* a-InGaZnO<sub>4</sub> (cooling rate 3 K/ps), In atom (with a share of the trapped electrons; neighbours O at 2.24, 2.29 and 2.39 Å; nearest metal Zn at 3.03 Å; 4.14 Å from the defect) at interstitial H (charge -1; as a hydroxyl; nearest metals Ga at 2.4 Å, Ga at 2.4 Å, Zn at 2.6 Å, Ga at 3.2 Å and Ga at 3.3 Å): DFT (r2SCAN) (remark: such values missed their lab check, which had only other elements; a learned potential made the glass; it may ionize in a larger cell; metals trap two of the electrons, and in HSE06 such forms are almost never as stable as charge +1) nuclear quadrupole interaction constant C_Q(¹¹⁵In) 385 MHz, asymmetry parameter η of the electric field gradient tensor 0.35
* (100) surface of TiN, initially bare, where 1.4 N per nm² are each replaced by 2 O, recoil ejection of TiO from the surface, kick along the outward normal to the group TiO as a whole with ligands that it shared with its neighbours, which has 4 Ti-N and 4 O-Ti bonds to the surface and whose Ti lies 2.24 Å below the highest atom, 0.71 nm² cell at 0 K: r2SCAN molecular dynamics (remark: not checked against measurements) estimated final outward KE of escaped TiO following a recoil of 12.45 eV 0.07 eV
* amorphous InZnO_x (In/Zn = 5/1), O atom (neighbours In at 2.14 Å (which has 6 O), In at 2.16 Å (6 O), In at 2.17 Å (5 O), In at 2.21 Å (5 O); 3.04 Å from the defect) at an O vacancy (charge 0; the missing O was bonded to 3 In; nearest metals In at 2.3 Å, In at 2.3 Å, In at 2.4 Å, In at 2.8 Å and In at 3.2 Å): LAK ΔSCF on r2SCAN geometries (remark: not checked against measurements; a learned potential made the glass) O 1s XPS binding energy shift vs. the mean over O atoms in the defect-free film 0.19 eV
* polar Pca2₁ phase of Hf<sub>0.5</sub>Zr<sub>0.5</sub>O<sub>2</sub> with 3.12 cat.% Sr and compensating vacancies on 1.56% of O sites, clamped to the polar phase's (001) plane at +1% biaxial strain, in its own lowest orientation, one quasi-random Zr16Hf15SrO63 cell: r2SCAN+rVV10 (remark: not checked against measurements) energy above the polar Pca2_1 film -5.7 meV per formula unit
* As–As bonded As dangling bond with two further Ga back-bonds, close to the Al$_2$O$_3$-on-As-terminated GaAs(001) interface, 1.2 Å into the GaAs from interface 1, the upper As-terminated (001) face of GaAs against Al2O3, total charge 0, reaction: As• + H2O → As-OH + H: hybrid DFT (HSE06) (remark: one path at one site in one model; the released atom ends up bonded, not free; not checked against measurements) E<sub>IS</sub> relative to neutral DB + H<sub>2</sub>O(g) -0.24 eV, transition-state energy relative to the isolated neutral dangling bond and gas-phase H<sub>2</sub>O 0.75 eV, ΔE<sub>FS</sub> vs. DB⁰ + H<sub>2</sub>O(g) -0.29 eV
* single antimony adatom at a close-packed step of Rh(100): DFT (PBEsol) energy change on moving from the terrace to the foot of the step -0.227 eV
* bare wurtzite ZnO(10-10), ordered monolayer of the thiol C6H6S (R-SH → RS* + H*, R = phenyl, H* on a surface anion), 3.98 molecules per nm², 2 per cell: rev-vdW-DF2 (remark: this kind of calculation missed its lab check; such tilts were far too large) average inclination of the tails to the substrate normal 38.5 degrees
* HfZrO4 [Pc], F on O's site next to W on Hf's site, polar orthorhombic phase, Hf and Zr in alternate (001) planes, charge +1, spin 1, on the O site with 2 Hf and 1 Zr at a mean 2.11 Å, about C1 symmetry, nucleus: F with 1 W at 2.14 Å, 1 Hf at 2.29 Å and 1 Zr at 2.31 Å, part of the defect, 2.14 Å from the atom with the most spin: hybrid DFT (HSE06) (remark: in a test radical the isotropic part was over 25% off the all-electron value) ¹⁹F principal hyperfine coupling constant (smallest in magnitude) -14.2 MHz, intermediate-magnitude principal value of the ¹⁹F hyperfine tensor 19.9 MHz, ¹⁹F principal hyperfine coupling constant (largest in magnitude) 22.5 MHz, core-polarization contribution to the isotropic ¹⁹F hyperfine constant -6.40 MHz
* non-crystalline In–Ga–Zn oxide with [In]:[Ga]:[Zn] = 2:3:1, In atom (bonded to 6 O; 2.96 Å from the defect) at an O vacancy (charge +2; the missing O was bonded to 1 In and 2 Ga; nearest metals Ga at 1.9 Å, Ga at 2.3 Å, In at 2.5 Å, In at 3.0 Å and Ga at 3.2 Å): LAK on r2SCAN geometries (remark: such values missed their lab check, which had only other elements; a learned potential made the glass) nuclear quadrupole interaction constant C_Q(¹¹⁵In) -186 MHz
* gaseous SiCl2(OH2), name: aquadichlorosilicon: binary-encounter-Bethe (BEB) theory on G0W0 levels//ωB97X-D3(BJ) (remark: not checked against measurements) peak position of the electron-impact ionization cross section 68 eV
* Si vacancy with 3 added H atoms near the HfO<sub>2</sub>/Si(001) interface, 3.1 Å into the Si from interface 1, the upper (001) face of Si against HfO2: DFT (r2SCAN) (remark: one site in one model; the same calculation in HSE06 missed its lab check) thermodynamic transition level ε(+1/0) relative to the Si valence band maximum 0.09 eV, thermodynamic transition level ε(0/-1) relative to the Si valence band maximum 0.74 eV
* β-Si3N4(0001) with 6.0 NH2 and 6.0 NH per nm², band of the antisymmetric N-H stretch of hydrogen-bonded NH2 bonded to Si (one mode per cell) at the reacting site after the step N-H* + RuCp2 → N-Ru(C5H5)* + CpH, 1.5 nm² cell: r2SCAN+rVV10 (remark: not checked against measurements; the product may have lower forms) absolute IR intensity A per cell (E-field perpendicular to the surface) 18 km/mol
* a shorted capacitor of tetragonal (P4mm) PbTiO3 (001) on SrO-ended SrRuO3(001) and under Ag(001), 17 cation planes thick, ending in TiO2, cubic perovskite SrRuO3 and fcc Ag strained to fit the film, abrupt single-domain model, polarized away from the top interface, at the interface that the polarization points toward: r2SCAN+rVV10 (remark: not checked against measurements; the top electrode is strained by up to 5.0%) surface density of contacts between the film's Ti and the electrode's O 6.6 per nm², minimum Ti(film)–O(electrode) interatomic distance d<sub>min</sub> 1.80 Å, interatomic distance averaged over Ti(film)···O(electrode) contacts 1.80 Å, surface density of contacts between the film's O and the electrode's Sr 26.6 per nm², minimum O(film)–Sr(electrode) interatomic distance d<sub>min</sub> 2.97 Å, interatomic distance averaged over O(film)···Sr(electrode) contacts 2.97 Å
* α-cristobalite SiO2(101) with 4.9 single silanols per nm², band of the O-H stretch of OH bonded to Hf and Si (one mode per cell) at the reacting site after the step O-HfCl2(OH)* + H2O → O-HfCl(OH)2* + HCl (earlier: HfCl4 binds at O-H and loses Cl as HCl, then H2O replaces the grafted group's Cl with OH, releasing HCl), 1.6 nm² cell: rev-vdW-DF2 (remark: not checked against measurements; the product may have lower forms) absolute IR intensity A per cell (E-field perpendicular to the surface) 8.2 km/mol
* Ru [P6<sub>3</sub>/mmc, hexagonal], Cu_Ru + H_i defect complex, 96-site supercell: DFT (r2SCAN) (remark: not checked against measurements; only an order of magnitude, with no vibrational entropy) log₁₀ K<sub>pair</sub> at 100 °C (dilute-limit equilibrium ratio of pair concentration to the product of isolated-solute concentrations, all per host atom) 1.8, log₁₀ K<sub>pair</sub> at 400 °C (dilute-limit equilibrium ratio of pair concentration to the product of isolated-solute concentrations, all per host atom) 1.5
* gaseous RuI2(CO)2, name: dicarbonyldiiodoruthenium: binary-encounter-Bethe (BEB) theory on G0W0 levels//ωB97X-D3(BJ) (remark: not checked against measurements) total electron ionization (EI) cross-section maximum 22.0 Å², peak position of the electron-impact ionization cross section 66 eV
* solid Bi(C7H14NS2)3 (C7H14NS2 has SMILES CCCCN(CC)C(=S)[S-]), molecular crystal, space group P-1, 2 formula units per primitive cell: rev-vdW-DF2 lowest optical phonon frequency at q = 0 28 cm^-1
* TaN [P-6m2, hexagonal], Pd diffusing interstitially: DFT (r2SCAN) Bader charge on Pd in the most stable configuration -0.80 e, magnetic moment of Pd in the lowest-energy state 0 μ_B, ground-state relaxation volume 25.4 Å³, minimum Pd-N distance in the ground state 2.02 Å, minimum Pd-Ta distance in the ground state 2.39 Å
* B in place of one Al atom 5.7 Å below the Al-terminated NiAl(100) surface: RPBE on rescaled rev-vdW-DF2 geometries (remark: the same calculation in rev-vdW-DF2 missed its lab check on pure metals; the clean slab may be magnetic) substitution energy E<sub>sub</sub> with BH<sub>3</sub> gas minus 3/2 H<sub>2</sub> as the B reservoir and solid Al as the Al reservoir 1.37 eV
* amorphous InGaO_x (In/Ga = 2/1), O atom (of a hydroxyl; neighbours Ga at 2.09 Å (which has 6 O), In at 2.14 Å (4 O), In at 2.26 Å (6 O); H at 0.990 Å; 0.99 Å from the defect) at two interstitial H from a split H2 (charge 0; as one H on metal and a hydroxyl; the metals nearest to either H are In at 1.8 Å, Ga at 2.6 Å, In at 2.7 Å, In at 2.7 Å and In at 2.8 Å): r2SCAN ΔSCF (remark: a learned potential made the glass) O 1s XPS binding energy shift vs. the mean over O atoms in the defect-free film 1.77 eV
* gas-phase dissociation LaEt2(OH) → LaEt(OH) + C2H5: r2SCAN-D4//ωB97X-D3(BJ) (remark: not checked against measurements) dissociation energy at 0 K 2.29 eV
* bare Ge(001)-2×1 surface, reaction AsH3(g) → AsH2* + H* (dissociative adsorption; AsH2 goes to the Ge atom and H to the P atom) at the two atoms of one dimer (bare Ge and bare P), 2.56 nm² cell: r2SCAN+rVV10 new As-Ge bond length in the product 2.45 Å, new H-P bond length in the product 1.42 Å
* Hf<sub>0.5</sub>Zr<sub>0.5</sub>O<sub>2</sub> (Pca2₁), clamped to the polar phase's (011) plane at -2% biaxial strain, in its own lowest orientation, one quasi-random Hf16Zr16O64 cell: r2SCAN+rVV10 (remark: not checked against measurements) shortest axis of the pseudocubic unit cell 5.047 Å, intermediate pseudocubic lattice constant 5.054 Å, maximum pseudocubic lattice parameter 5.145 Å
* clean Si<sub>0.25</sub>Ge<sub>0.75</sub>(001)-(2×1) surface, band of the antisymmetric Si-Cl stretch of Cl bonded to Si (one mode per cell) at the reacting site after the step SiH2Cl2(g) → SiHCl2* + H* (at the two atoms of one dimer (bare Si and bare Si)), 2.5 nm² cell: r2SCAN+rVV10 (remark: not checked against measurements; the product may have lower forms) absolute IR intensity A per cell (E-field perpendicular to the surface) 0.6 km/mol
* initially bare VN(100) with 6.0 N per nm² removed and 3 Cl put in place of each, removal of one surface atom as VCl4(g), 0.67 nm² cell: r2SCAN+rVV10 (remark: not checked against measurements; a rebuilt layer, which a real surface needn't reach; an upper bound; its electronic state is in doubt) energy required for removal at the least strongly held site found, any ligands being taken from the surface 3.61 eV
* gaseous IrCp(vtms)(CO), name: carbonyl(cyclopentadienyl)(vinyltrimethylsilane)iridium: ωB97X-D3(BJ) ZPE 6.847 eV
* single O vacancy in the near-interface region of an amorphous SiO<sub>2</sub>/(-201)-oriented β-Ga<sub>2</sub>O<sub>3</sub> structure, 1.5 Å into the amorphous SiO2 from interface 1, total charge +1, reaction: among the atoms of Si-H-Si, a step that breaks Ga-O, O-Si and Si-H and forms Ga-O, Ga-O and O-H: hybrid DFT (HSE06) (remark: one path at one site in one model; may include a change elsewhere in the stack; not checked against measurements) ΔE = E<sub>final</sub> − E<sub>initial</sub> 1.43 eV
* hexagonal La2O3 [P-3m1], Sr on La's site next to a vacancy of O, charge 0, spin 1/2, on the O site with 6 La at a mean 2.73 Å, about Cs symmetry, nucleus: La with 7 O at 2.35 to 2.73 Å, 3.82 Å from the atom with the most spin, mean of 2 alike: hybrid DFT (HSE06) Voronoi atomic spin population ρ 0.001 electrons
* zircon-type HfSiO<sub>4</sub>, N substitutional on O, net spin 2 μB at charge +3 and 1 μB at charge +2, in a metastable form at charge +2: hybrid DFT (HSE06) (remark: one charge is never the lowest (negative U); the same atoms are lower as another defect; the spin is unsure; from an extrapolated curve; such barriers missed their lab check, and real ones can be far lower) classical barrier for electron capture at charge state +3 (configuration-coordinate diagram) 1.88 eV
* bare Si(001)-2×1 surface, reaction In (adatom) + Si (top layer) → In (top layer) + Si (adatom) (an adatom's exchange into the top layer), 2.36 nm² cell: r2SCAN+rVV10 (remark: not checked against measurements; its electronic state is in doubt) reaction energy ΔE 0.70 eV
* oxygen vacancy in amorphous In–Ti–O (In:Ti = 5:1), mean over 7 sites with 3 In around the O site: hybrid DFT (HSE06) (remark: a learned potential made the glass; not checked against measurements) lowest one-hop vacancy diffusion barrier, q = +2 0.54 eV
* amorphous InGaO_x (In/Ga = 1/1), O atom (bonded to 2 In and 2 Ga; 2.89 Å from the defect) at an O vacancy (charge 0; the missing O was bonded to 3 Ga; nearest metals Ga at 1.4 Å, Ga at 1.9 Å, Ga at 2.3 Å, In at 3.4 Å and Ga at 3.7 Å): LAK on r2SCAN geometries (remark: such values missed their lab check; a learned potential made the glass) ¹⁷O quadrupole coupling constant (C_Q) 3.48 MHz